Computed values

formula  space group  functional  result
Al<sub>3</sub>Co<sub>2</sub>Ni  P4/mmm  MS-B86bl  mean density of states in a window of roughly ±0.2 eV centred on E<sub>F</sub> 0.553 states/eV per atom
V2In  I4/mmm  vdW-DF-cx  volume 15.8 Å3/atom